Computed values

Formula & Space group & Method & Result & measured \\
\hline
Mn$_4$Co$_5$Ga & R$\bar{3}$m, No. 166 & DFT-r2SCAN & theoretical density 8.30 g/cc; decomposition energy (negative if stable) 45 meV per atom; cohesive energy of the solid 4.10 eV/atom; electronic DOS g(E$_F$) 0.70 per eV per atom & - \\
Pd$_2$AgAl & P4/mmm, No. 123 & DFT-r2SCAN & theoretical density 9.59 g/cc; decomposition energy (negative if stable) 2 meV per atom; cohesive energy of the solid 4.29 eV/atom; electronic DOS g(E$_F$) 0.28 per eV per atom & - \\
Ti$_5$Nb$_5$Ge$_6$ & Amm2, No. 38 & DFT-r2SCAN & theoretical density 7.04 g/cc; decomposition energy (negative if stable) 61 meV per atom; cohesive energy of the solid 5.54 eV/atom; electronic DOS g(E$_F$) 0.60 per eV per atom & - \\
Rh$_3$Tl$_2$S$_2$ & R$\bar{3}$m, No. 166 & r²SCAN+rVV10 & theoretical density 10.03 g/cc; decomposition energy (negative if stable) -27 meV per atom; cohesive energy of the solid 4.43 eV/atom; electronic DOS g(E$_F$) 0.56 per eV per atom & - \\
SrLaBi & I4/mmm, No. 139 & DFT-r2SCAN & theoretical density 6.56 g/cc; decomposition energy (negative if stable) 9 meV per atom; cohesive energy of the solid 3.61 eV/atom; electronic DOS g(E$_F$) 0.66 per eV per atom & - \\
Pt$_5$Ag$_7$ & Pm, No. 6 & r²SCAN+D4 & theoretical density 14.90 g/cc; decomposition energy (negative if stable) 34 meV per atom; electronic DOS g(E$_F$) 0.40 per eV per atom & - \\
Y$_6$Tl$_2$C & Fm$\bar{3}$m, No. 225 & DFT-r2SCAN & theoretical density 6.74 g/cc; decomposition energy (negative if stable) 34 meV per atom; cohesive energy of the solid 4.52 eV/atom; electronic DOS g(E$_F$) 0.52 per eV per atom & - \\
Li$_2$SrCu$_2$P$_2$ & R$\bar{3}$m, No. 166 & DFT-r2SCAN & theoretical density 4.22 g/cc; decomposition energy (negative if stable) -14 meV per atom; cohesive energy of the solid 3.58 eV/atom; electronic DOS g(E$_F$) 0.14 per eV per atom & - \\
HfTaC$_2$ & R$\bar{3}$m, No. 166 & DFT-r2SCAN & theoretical density 13.55 g/cc; decomposition energy (negative if stable) 19 meV per atom; cohesive energy of the solid 8.30 eV/atom; electronic DOS g(E$_F$) 0.20 per eV per atom & Ta0.5Hf0.5C (alloy, rock salt, Fm-3m): density = 13.6 g/cm³ (X-ray diffraction) \\
Ag$_2$GeSeS$_2$ & Cmc2$_1$, No. 36 & DFT-r2SCAN & theoretical density 5.07 g/cc; decomposition energy (negative if stable) 9 meV per atom; cohesive energy of the solid 3.29 eV/atom & - \\
K3Al2(PO4)3 & Pna21 & r²SCAN+rVV10 & theoretical density 2.51 g/cc; decomposition energy (negative if stable) 7 meV per atom; cohesive energy of the solid 5.50 eV/atom & - \\
Cu$_3$TaTe$_2$Se$_2$ & Cmm2, No. 35 & DFT-r2SCAN & theoretical density 6.62 g/cc; decomposition energy (negative if stable) 2 meV per atom; cohesive energy of the solid 4.11 eV/atom & - \\
Sn$_3$GeO$_8$ & Immm, No. 71 & DFT-r2SCAN & theoretical density 6.77 g/cc; decomposition energy (negative if stable) 35 meV per atom; cohesive energy of the solid 4.85 eV/atom & - \\
SiTe & R3m, No. 160 & optB86b-vdW & theoretical density 5.16 g/cc; decomposition energy (negative if stable) 192 meV per atom & - \\
Nb$_3$GaC$_2$ & P6$_3$/mmc, No. 194 & DFT-r2SCAN & theoretical density 7.72 g/cc; decomposition energy (negative if stable) -12 meV per atom; cohesive energy of the solid 6.86 eV/atom; electronic DOS g(E$_F$) 0.26 per eV per atom & - \\
ZnAlAsSe & R3m, No. 160 & r²SCAN+rVV10 & theoretical density 4.53 g/cc; decomposition energy (negative if stable) 1 meV per atom; cohesive energy of the solid 3.51 eV/atom & - \\
orthorhombic MnNiGe & Pnma & DFT-r2SCAN & theoretical density 7.83 g/cc; decomposition energy (negative if stable) 14 meV per atom; cohesive energy of the solid 4.24 eV/atom; electronic DOS g(E$_F$) 0.45 per eV per atom & - \\
HgCdPCl & Pmma, No. 51 & r²SCAN+rVV10 & theoretical density 5.74 g/cc; decomposition energy (negative if stable) 52 meV per atom; cohesive energy of the solid 2.29 eV/atom & - \\
Ru$_2$SeS$_3$ & R$\bar{3}$, No. 148 & r²SCAN+rVV10 & theoretical density 6.73 g/cc; decomposition energy (negative if stable) 45 meV per atom; cohesive energy of the solid 4.87 eV/atom & - \\
Sc$_2$TiCo$_5$B$_2$ & P4/mbm, No. 127 & r²SCAN+rVV10 & theoretical density 6.67 g/cc; decomposition energy (negative if stable) 24 meV per atom; cohesive energy of the solid 5.57 eV/atom; electronic DOS g(E$_F$) 0.21 per eV per atom & - \\
TiSe$_5$ & Cmcm, No. 63 & DFT-r2SCAN & theoretical density 4.80 g/cc; decomposition energy (negative if stable) 5 meV per atom; cohesive energy of the solid 3.53 eV/atom; electronic DOS g(E$_F$) 0.01 per eV per atom & - \\
MnFeP$_2$ & Pmc2$_1$, No. 26 & DFT-r2SCAN & theoretical density 6.06 g/cc; decomposition energy (negative if stable) 4 meV per atom; cohesive energy of the solid 4.17 eV/atom; electronic DOS g(E$_F$) 0.32 per eV per atom & - \\
NaLaSe$_4$ & P4/nbm, No. 125 & r²SCAN+rVV10 & theoretical density 5.16 g/cc; decomposition energy (negative if stable) 14 meV per atom; cohesive energy of the solid 4.04 eV/atom & - \\
Hg$_4$TeSe$_3$ & Pmn2$_1$, No. 31 & r²SCAN+rVV10 & theoretical density 7.97 g/cc; decomposition energy (negative if stable) 27 meV per atom; cohesive energy of the solid 1.90 eV/atom; electronic DOS g(E$_F$) 0.01 per eV per atom & - \\